{"compound": "Zr₂Ti₂VN₅", "space_group": "R3̄m, No. 166", "system": "neutral vacancy on the titanium sublattice, 40-atom supercell, elemental reference states", "method": "HSE", "remark": "doubtful: it includes the strain energy of another functional's geometry", "formation enthalpy [eV]": 2.99}
{"compound": "Lu4Ru7Ge6", "space_group": "Im-3m", "system": "neutral Ru-on-Lu antisite, 34-atom cell, from the pure elements", "method": "HSE", "remark": "doubtful: it includes the strain energy of another functional's geometry", "formation enthalpy [eV]": 3.29}
{"compound": "Sr₂Nb₂O₇", "space_group": "C2/m, No. 12", "system": "neutral vacancy on the niobium sublattice, 33-atom supercell, elemental reference states", "method": "HSE", "formation enthalpy [eV]": 13.87}
{"compound": "ScTaCr₄", "space_group": "F4̄3m, No. 216", "system": "neutral vacancy on the chromium sublattice, 24-atom supercell, elemental reference states", "method": "GGA-PBEsol", "formation enthalpy [eV]": 3.58}
{"compound": "Hf₄SSeTe₆", "space_group": "Pm, No. 6", "system": "neutral oxygen interstitial defect, 24-atom supercell, elemental reference states", "method": "r2SCAN+D3(BJ)", "remark": "doubtful", "formation enthalpy [eV]": -4.10}
{"compound": "Hf6GeAs2", "space_group": "P31m", "system": "neutral O interstitial, 27-atom cell, from the pure elements", "method": "r²SCAN", "remark": "doubtful", "formation enthalpy [eV]": -3.85}
{"compound": "Pd₃Se₄", "space_group": "R3̄m, No. 166", "system": "neutral selenium-on-palladium antisite (next to 6 Se), palladium-rich, 28 atoms/cell", "method": "HSE", "remark": "doubtful: it includes the strain energy of another functional's geometry", "formation enthalpy [eV]": 2.71}
{"compound": "Zr₃Ni₄Bi₂Sb₂", "space_group": "Fmm2, No. 42", "system": "neutral bismuth-on-zirconium antisite (site 1 of 2), 33-atom supercell, elemental reference states", "method": "GGA-PBEsol", "formation enthalpy [eV]": 3.18}